Simulation summary

Rb2RhH5 (space group Fmm2)
functional: DFT-r2SCAN
formation energy: -0.24 eV/atom

FeGe2TaO8 (space group Pm)
functional: r2SCAN+U
formation energy: -2.20 eV/atom

RbLiCd3S4 (space group R3m)
functional: DFT-r2SCAN
formation energy: -1.03 eV/atom

RbZr3I4Br2 (space group P-1)
functional: r2SCAN+D3
formation energy: -1.23 eV/atom

Cs2LiLuSb2 (space group P-4m2)
functional: DFT-r2SCAN
formation energy: -0.87 eV/atom

CsNaFeO3 (space group Cmcm)
functional: r2SCAN+U
formation energy: -1.57 eV/atom

Ru2Si (space group I4/mmm)
functional: DFT-r2SCAN
formation energy: -0.37 eV/atom

ZrMn6Sn4P2 (space group P6/mmm)
functional: DFT-r2SCAN
formation energy: -0.21 eV/atom

LaNiC2 (space group Amm2)
functional: DFT-PBE
formation energy: -0.25 eV/atom

KSbB2O6 (space group Cc)
functional: DFT-r2SCAN
formation energy: -2.21 eV/atom

Ce2Ir3Si5 (space group Ibam)
functional: DFT-r2SCAN
formation energy: -1.04 eV/atom

LuN (space group Fm-3m)
functional: r2SCAN+rVV10
formation energy: -2.16 eV/atom
measured: formation enthalpy = -339 kJ/mol (rock salt)

Fe3PdAs4 (space group P21/m)
functional: DFT-r2SCAN
formation energy: -0.13 eV/atom

Ti2N2IBr (space group P2/c)
functional: r2SCAN+rVV10
formation energy: -1.52 eV/atom

LaOs2As2 (space group I4/mmm)
functional: DFT-r2SCAN
formation energy: -0.52 eV/atom

V2O(PO4) (space group I4_1/amd)
functional: r2SCAN+U
formation energy: -2.52 eV/atom

Ba2HfO4 (space group I4/mmm)
functional: DFT-HSE06
formation energy: -3.23 eV/atom

LiCo6Ge4P2 (space group P6/mmm)
functional: DFT-PBE
formation energy: -0.38 eV/atom

Pb2O(SO4) (space group C2/m)
functional: DFT-r2SCAN
formation energy: -1.53 eV/atom
measured: formation enthalpy = -1157.5 kJ/mol (298 K)

GdTiSbO6 (space group P312)
functional: DFT-r2SCAN
formation energy: -2.81 eV/atom

VMnNi2Sb2 (space group I-42d)
functional: r2SCAN+rVV10
formation energy: -0.32 eV/atom

K4Lu6CdO12 (space group P2/m)
functional: DFT-HSE06
formation energy: -2.81 eV/atom

KMnFeSe2 (space group Pmn2_1)
functional: DFT-r2SCAN
formation energy: -0.83 eV/atom

GdAu2 (space group Cmcm)
functional: DFT-r2SCAN
formation energy: -0.79 eV/atom